Calculated properties

orthorhombic K2LiCuTe2 in #72 by DFT-PBE => magnetic moment per atom 0.00 μB/atom
orthorhombic NbI2Br2 in #71 by r2SCAN+D4 => cell volume per atom 33.5 A^3/atom
tetragonal BaSrPdTeO6 in #82 by DFT-r2SCAN => cell volume per atom 13.9 A^3/atom
CaCu5-type ThFe5 by DFT-PBE => formation energy per atom -0.05 eV per atom
orthorhombic CeTa4B4C in #71 by DFT-PBE => magnetic moment per atom 0.00 μB/atom
FeTh2S5 in C2/c by r2SCAN+rVV10 => density 6.62 g/cc, signed distance to the hull of all other phases (positive above) 10 meV/atom, atomization energy per atom 6.00 eV per atom
rhombohedral Ti10Mo3Al7 in #166 by DFT-PBE => density 4.93 g/cc, signed distance to the hull of all other phases (positive above) 36 meV/atom, atomization energy per atom 5.13 eV per atom, electronic DOS g(E_F) 0.73 per eV per atom
monoclinic Li4CrN3 in #12 by DFT-r2SCAN => formation energy per atom -0.69 eV per atom